First-principles data

With r2SCAN+rVV10, we obtain for a surface N atom (bonded to H and Si, and to Ta of the adsorbate; accepting an H bond from N, donating an H bond to N; 0.1 Å above the adsorbate-free surface's top heavy atom) beside the adsorbed product of the step N-H* + Ta(NtBu)(NEt2)3 → N-Ta(NtBu)(NEt2)2* + HNEt2 on β-Si3N4(0001) with 6.0 NH2 and 6.0 NH per nm² (coverage 0.67 per nm²) (remark: the product may have lower forms) a d(N–H) of 1.03 Å, a d(N–Si) of 1.73 Å, a bond length between surface N and adsorbate Ta of 2.02 Å, a H···A hydrogen-bond length (accepted from N) of 2.40 Å and a donated H-bond length (H···N) of 2.06 Å.
Calculations on an N atom (in C8H20N2Si; bonded to H, C and Si) of reacted SiH2(NHtBu)2 (split into C8H20N2Si (on Ir) and 2 × H (on Ir)) on bare Ir(111) (coverage 0.63 per nm²) with r2SCAN+rVV10 (remark: other products may be lower) yield a d(N–H) of 1.02 Å, a d(N–C) of 1.49 Å, a d(N–Si) of 1.71 Å and a height above the topmost non-hydrogen atom of the adsorbate-free surface of 3.3 Å.
Calculations on an N atom (in C11H24N3Zr; bonded to H, 2 C and Zr) of reacted ZrCp(NMe2)3 (turned into C11H24N3Zr (with H from the slab, on O)) on hydroxylated anatase TiO2(001), with 4.7 terminal OH per nm² (coverage 0.78 per nm²) with r2SCAN+rVV10 (remark: the real surface's full reconstruction is left out; other products may be lower) yield a d(N–H) of 1.02 Å, a d(N–C) of 1.48 Å, a d(N–Zr) of 2.50 Å and a height above the topmost non-hydrogen atom of the adsorbate-free surface of 1.7 Å.
With r2SCAN+rVV10, we obtain for an N atom (in C8H26N4Zr; bonded to H, 2 C and Zr; donating an H bond to O; one of 2 alike) of reacted Zr(NMe2)4 (turned into C8H26N4Zr (with H2 from the slab, on O)) on hydroxylated monoclinic HfO2 (001) facet with 7.6 μ-OH groups per nm² (surface coverage 0.95 nm⁻²) (remark: other products may be lower) a d(N–H) of 1.04 Å, a d(N–C) of 1.47 Å, a d(N–Zr) of 2.39 Å, a donated H-bond length (H···O) of 1.75 Å and a height above the topmost non-hydrogen atom of the adsorbate-free surface of 2.0 Å.
Calculations on a surface N atom (bonded to H and 3 Ti, and to B of the adsorbate; donating an H bond to N; 0.4 Å above the adsorbate-free surface's top heavy atom) beside intact adsorbed BCl3 on TiN(111) with a complete NH monolayer at the would-be N positions (surface coverage 1.08 nm⁻²) with r2SCAN+rVV10 (remark: an idealized termination) yield a d(N–H) of 1.04 Å, a N-Ti bond length (min) of 2.22 Å, a max. N-Ti bond distance of 2.37 Å, a bond length between surface N and adsorbate B of 1.54 Å and a donated H-bond length (H···N) of 2.05 Å.
Calculations on an N atom (bonded to H and 2 C, and to Ru of the surface) of intact adsorbed HNEtMe on pristine Ru(0001) (surface coverage 0.99 nm⁻²) with r2SCAN+rVV10 yield a d(N–H) of 1.02 Å, a N-C bond length (min) of 1.47 Å, a max. N-C bond distance of 1.49 Å, a length of the N-Ru bond to the substrate of 2.24 Å and a height above the topmost non-hydrogen atom of the adsorbate-free surface of 2.3 Å.
With r2SCAN+rVV10, we obtain for a surface N atom (bonded to 2 H and Si, and to Hf of the adsorbate; level with the adsorbate-free surface's top heavy atom; one of 2 alike) beside intact adsorbed HfCl4 on a-Si2N2O whose surface holds 1.7 NH2, 3.4 OH and 3.4 NH per nm² (surface coverage 0.85 nm⁻²) (remark: one small patch, and a learned potential made the glass; the surface is metastable, as it has a lower form) a d(N–H) of 1.02 Å, a d(N–Si) of 1.77 Å and a bond length between surface N and adsorbate Hf of 2.46 Å.